Computed values

Sn3GeSi10 [Cm], P substituting for Si (site 9 of 10), 1 in 50 by r2SCAN+SOC → density of states within about 0.4 eV of the Fermi energy 0.139 states/eV per atom
V6RhCo [Pm-3, No. 200], iridium-for-cobalt substitution, 1 in 4 by HSE06 hybrid DFT → density of states within about 0.4 eV of the Fermi energy 0.529 states/eV per atom
La8As4PSe3 [R-3m] by r2SCAN+SOC → density of states within about 0.4 eV of the Fermi energy 0.338 states/eV per atom
In2AlN2As [P3m1, No. 156], neutral indium vacancy defect (4-fold site), 24-atom cell by DFT (PBEsol) → density of states within about 0.4 eV of the Fermi energy 0.370 states/eV per atom
Hf4S3Se4Te [P3m1, No. 156] by HSE06+D3(BJ) → density of states within about 0.4 eV of the Fermi energy 0.146 states/eV per atom, VRH shear modulus G 30.73 GPa, Young's modulus (Voigt–Reuss–Hill average) 74.24 GPa, c11 127.2 GPa, c12 21.38 GPa, c13 13.61 GPa
TiVS2 [P-31m, No. 162] by DFT-LDA → density of states within about 0.4 eV of the Fermi energy 0.754 states/eV per atom
MgCu6O8 [Fm-3m, No. 225] by r2SCAN meta-GGA → density of states within about 0.4 eV of the Fermi energy 0.437 states/eV per atom
IrPt3Sb8 [R-3, No. 148] by r2SCAN meta-GGA → density of states within about 0.4 eV of the Fermi energy 0.374 states/eV per atom
Fe3Pt4Cu [P4/mmm, No. 123] by DFT (PBEsol) → density of states within about 0.4 eV of the Fermi energy 0.774 states/eV per atom, spin polarisation near the Fermi level -19.23 %, largest atomic spin magnetic moment 2.889 Bohr magnetons
Mo5RuAgAl [Pmm2, No. 25] by DFT (PBEsol) (remark: doubtful: the average over energy may be far from the value at the Fermi level itself, and can even change the other way) → density of states within about 0.4 eV of the Fermi energy 0.622 states/eV per atom
ZrTa2Pt2Se10 [P3m1, No. 156] by r2SCAN+D3(BJ)-ATM → density of states within about 0.4 eV of the Fermi energy 0.288 states/eV per atom
NbAl5 [C2/c] by rev-vdW-DF2 (remark: doubtful: the average over energy may be far from the value at the Fermi level itself, and can even change the other way) → density of states within about 0.4 eV of the Fermi energy 0.321 states/eV per atom